- ZrTi3N2 (Amm2), (010) surface, 10.4 Å film: LDA (remark: doubtful: it includes the strain energy of another functional's geometry) surface energy 2.48 J/m2
- CoFeGaHf (F-43m), substitutional germanium on the gallium site, site fraction 1/8: PET-MAD-S 1.6 (machine-learned potential) substitution energy 0.30 eV